Calculated properties

With hybrid DFT (HSE06), we obtain for orthorhombic AgKO2 [Pmmm, orthorhombic] a cell volume per atom of 16 A^3/atom.